Hg₂SnSe₄ (I4̄), -3% biaxial strain parallel to (001)
functional: DFT-LDA
energy relative to the unstrained cell: 9.401 meV/atom
mean in-plane stress, positive in tension: -1.942 GPa

rock-salt InN (Fm3̄m), under uniaxial strain of -0.8% in the [001] direction
functional: DFT (PBEsol)
energy relative to the unstrained cell: 0.510 meV/atom
uniaxial stress, positive in tension: -1.720 GPa

TiSnS₂Se₂, sheet, biaxial strain ε∥ = +4.5%
functional: r2SCAN meta-GGA
remark: doubtful: it includes the strain energy of another functional's geometry
energy relative to the unstrained cell: 34.70 meV/atom

β-GaN, +2% biaxial strain parallel to (001)
functional: GFN1-xTB (tight binding)
energy relative to the unstrained cell: 4.695 meV/atom
mean in-plane stress, positive in tension: 2.861 GPa